Computed values

With HSE06, we obtain for monoclinic Au2Pd [C2/m, No. 12] an average volume per atom of 17 Å³ per atom.

With r2SCAN, we obtain for cubic CdAu2Ce [Fm-3m, No. 225] an average volume per atom of 22 Å³ per atom.